First-principles data

Al₂LuYO₆ (P-3m1) (-3.6% biaxial strain in the (0001) plane, other dimensions held) was studied in GGA-PBEsol (remark: without LO-TO splitting), where its highest optical phonon frequency at Γ equals 890 1/cm.
Rh₂MnCuF₁₂ (P-1) was studied in PET-OMat-S (machine-learned potential) (remark: not the ground state), where its isotropic shear modulus μ (Hill approximation) equals 22.37 GPa and its Hill-averaged Young's modulus equals 53.40 GPa.
Within r²SCAN+rVV10, hexagonal CsMgCl3 (P63/mmc) (-0.75% uniaxial strain along [0001]) is found to have a mean atomic volume of 27.1 A^3/atom.
Within PBE+U, VLuNaO₄ (Pbcm) is found to have an E_form of -2.98 eV atom⁻¹.
PtNi3 (Cmmm) was studied in GGA-PBEsol, where its net magnetization equals 0.54 μB/atom. Experiment gives Ni0.75Pt0.25 (alloy) a saturation moment per atom of 0.44 μB.
Within GGA-PBE, Ga₅Cr₃Ta₃ (P6₃/mmc) is found to have a largest on-site spin moment of 2.020 μ_B.
Pb2TiSnO6 (P4/mmm) was studied in GGA-PBEsol, where its mean atomic volume equals 12.8 A^3/atom.
Within DFT-LDA, SnCdO₂ (P4mm) (on the lattice of PbSnO2) is found to have a second-order elastic constant C11 of 42.86 GPa, a second-order elastic constant C12 of 58.34 GPa, a second-order elastic constant C13 of -1.26 GPa, a second-order elastic constant C33 of 14.48 GPa and a second-order elastic constant C44 of -26.33 GPa.
Within PBE0@PBE, Al2Ge4O11 (P-1) is found to have a computed lowest direct band-gap energy E_dir of 4.989 eV.
HfIrSi2 (Pmma) was studied in SevenNet-l3i5 (machine-learned potential) (remark: doubtful: it relaxed to a cell whose proportions differ from the given one's by over 8%), where its E_form equals -0.56 eV atom⁻¹.
Bi2FeAlO6 (R3) was studied in LAK (remark: not the ground state; doubtful), where its harmonic average of the effective mass of holes over crystal directions equals 2.470 m_0.
CrS2 (Fd-3m) (spins ferromagnetic) was studied in GGA-PBEsol, where its density of states within about 0.4 eV of the Fermi energy equals 0.680 states/eV per atom, its spin polarization around the Fermi energy equals 76.91 % and its largest on-site spin moment equals 2.225 μ_B.
LiAlTe2 (R-3m) was studied in SevenNet-l3i5 (machine-learned potential), where its minimum optical phonon frequency ω_min at the Γ point (imaginary modes negative) equals 49.87 1/cm.
Within GGA-PBEsol, CsCl-type ZrCu (+0.5% uniaxial strain along [110]) is found to have a mean atomic volume of 16.8 A^3/atom.
Within optB88-vdW, Mo₄S₇Se (P3m1) (-1.5% biaxial strain in the (0001) plane, other dimensions held) is found to have a m_e* of 0.58 m_0.
Within SevenNet-0 (machine-learned potential), NiPtCo₂Si₄ (Pm) is found to have a bulk modulus B_0 of 175 GPa.
Within GGA-PBEsol, Ti₂N₂O (Cmc2₁) (-2% biaxial strain in the (100) plane) (remark: doubtful) is found to have a harmonic average of the effective mass of holes over crystal directions of 2.033 m_0.
Within GGA-PBE, VNbTaN₃ (P3m1) is found to have a density of states within about 0.2 eV of the Fermi energy of 0.127 states/eV per atom.
Within SevenNet-l3i5 (machine-learned potential), AlGaNP (P3m1) (-0.8% biaxial strain in the (0001) plane) is found to have a minimum optical phonon frequency ω_min at the Γ point (imaginary modes negative) of 53.01 1/cm.
Within r2SCAN meta-GGA, In₅GaAs₆ (Pmm2) is found to have a ρ of 5.507 g cm⁻³, a ⟨d_NN⟩ of 2.581 Å, a cell length a of 4.267 Å, a unit-cell parameter b of 12.82 Å, a cell parameter along the c axis of 6.026 Å and a ⟨d_NN⟩ (In site, 4-fold coordination) of 2.638 Å.
Within PBEsol+D3(BJ), Al₄PSb₂As (Pm) (remark: doubtful) is found to have a m_e* of 0.34 m_0.
NiCoScY (Pmc2₁) was studied in PW91, where its density of states within about 0.2 eV of the Fermi energy equals 0.868 states/eV per atom.
zinc silicon nitride (ZnSiN₂) (R3m) (-1.5% uniaxial strain along [11-20]) was studied in GGA-PBE, where its computed band gap equals 0.72 eV.
Within GGA-PBEsol, AlGa (R-3m) is found to have a computed band gap of 0.00 eV.